formula	method	remark	distance to the closest Mo atom at the transition state for the easiest surface hop [Å]	adatom height at the transition state of the easiest hop, relative to the clean surface's outermost atom [Å]	q_Bader(TS), lowest-barrier hop [e]	magnitude of the Hirshfeld atomic spin population N↑ − N↓ of the adatom at the easiest hop's saddle point [Bohr magnetons]
single adatom of Ru on Mo(110) with one quarter of its top-layer sites taken by Ni	r2SCAN+rVV10	the program warned about an electronic state; the added element's arrangement is assumed	2.25	1.77	-0.51	0.44